Mo(110), with half a layer of O in threefold hollows (2×1), reaction Hf(NMe2)4 → C8H23HfN4* + H* (by C-H scission, with the H going to the surface's O; Hf(NMe2)4 = tetrakis(dimethylamido)hafnium), 1.12 nm² cell; optB88-vdW//r2SCAN+rVV10 (remark: not checked against measurements; other bonds change too); ΔE_r for forming the adsorbed products from the non-interacting reactants: -2.15 eV
the reaction HCHO* → CH2* + O* on Ru(10-11); r2SCAN+rVV10//rev-vdW-DF2 (remark: not checked against measurements); energy change of the surface reaction, each species adsorbed on its own: -0.97 eV
amorphous SiO2 surface bearing 4.1 OH groups per nm², reaction [C2H3O2]* + Hf(MeCp)2Me2 → Me* + [C2H3O2]Hf(MeCp)2Me (Hf(MeCp)2Me2 = dimethylbis(methylcyclopentadienyl)hafnium) at a full inhibitor layer of acetic acid (bound by AcOH + OH* → C2H3O2* + H2O; 3.4 per nm²), less one molecule per cell,, 1.45 nm² periodic slab model; rev-vdW-DF2//r2SCAN+rVV10 (remark: not checked against measurements; one patch of a glass that a learned potential made; the slab has a lower form); ΔE_r for forming the adsorbed products from the non-interacting reactants: -1.64 eV; ΔE, separated reactants → separated products: -0.75 eV